Calculated properties

r2SCAN molecular dynamics run on bare germanium (100) with p(2×2) dimer buckling, recoil ejection of Ge from the surface, kick 50° from the outward normal at a random open azimuth to the Ge atom, which has 3 Ge-Ge bonds to the surface and is outermost, 1.28 nm² cell at 0 K (remark: not checked against measurements) finished: outward kinetic energy left to the Ge once it has escaped (estimated after a recoil of 11.08 eV) = 0.19 eV, outward kinetic energy left to the Ge once it has escaped (estimated after a recoil of 11.69 eV) = 0.50 eV